Y8Pt3Se4S in R-3m by r²SCAN → plasma frequency ωp 2.45 eV, √⟨v_F²⟩ 3.01 ×10⁵ m/s, electrical resistivity times electron MFP 27.0 ×10⁻¹⁶ Ω m², minimum plasma frequency 2.27 eV, maximum plasma frequency 2.78 eV, product of bulk resistivity and mean free path (ρ0λ) along the optimal axis 22.5 ×10⁻¹⁶ Ω m²
GaInY4O in Cmcm by r²SCAN → plasma frequency ωp 1.35 eV, √⟨v_F²⟩ 3.27 ×10⁵ m/s, electrical resistivity times electron MFP 94.8 ×10⁻¹⁶ Ω m², minimum plasma frequency 1.18 eV, maximum plasma frequency 1.61 eV, product of bulk resistivity and mean free path (ρ0λ) along the optimal axis 69.2 ×10⁻¹⁶ Ω m²
W4HfSc in F-43m by r²SCAN → plasma frequency ωp 4.08 eV, √⟨v_F²⟩ 4.39 ×10⁵ m/s, electrical resistivity times electron MFP 15.3 ×10⁻¹⁶ Ω m²
RhFeSrP2 in I-4m2 by r²SCAN → plasma frequency ωp 2.27 eV, √⟨v_F²⟩ 2.03 ×10⁵ m/s, electrical resistivity times electron MFP 21.7 ×10⁻¹⁶ Ω m², minimum plasma frequency 1.49 eV, maximum plasma frequency 2.57 eV, product of bulk resistivity and mean free path (ρ0λ) along the optimal axis 17.1 ×10⁻¹⁶ Ω m²
In4Bi in Cmce by r2SCAN+rVV10 → plasma frequency ωp 6.19 eV, √⟨v_F²⟩ 9.97 ×10⁵ m/s, electrical resistivity times electron MFP 13.5 ×10⁻¹⁶ Ω m², minimum plasma frequency 5.74 eV, maximum plasma frequency 6.60 eV, product of bulk resistivity and mean free path (ρ0λ) along the optimal axis 12.0 ×10⁻¹⁶ Ω m²
In5Th3 in Cmcm by r²SCAN → plasma frequency ωp 2.50 eV, √⟨v_F²⟩ 3.67 ×10⁵ m/s, electrical resistivity times electron MFP 31.0 ×10⁻¹⁶ Ω m², minimum plasma frequency 2.27 eV, maximum plasma frequency 2.89 eV, product of bulk resistivity and mean free path (ρ0λ) along the optimal axis 23.9 ×10⁻¹⁶ Ω m²
AgZr5Ge3 in P63/mcm by r²SCAN → plasma frequency ωp 2.32 eV, √⟨v_F²⟩ 3.29 ×10⁵ m/s, electrical resistivity times electron MFP 32.8 ×10⁻¹⁶ Ω m², minimum plasma frequency 1.40 eV, maximum plasma frequency 3.49 eV, product of bulk resistivity and mean free path (ρ0λ) along the optimal axis 15.4 ×10⁻¹⁶ Ω m²
YPd5Si in P4/mmm by r²SCAN → plasma frequency ωp 3.89 eV, √⟨v_F²⟩ 8.29 ×10⁵ m/s, electrical resistivity times electron MFP 27.3 ×10⁻¹⁶ Ω m², minimum plasma frequency 3.44 eV, maximum plasma frequency 4.09 eV, product of bulk resistivity and mean free path (ρ0λ) along the optimal axis 24.8 ×10⁻¹⁶ Ω m²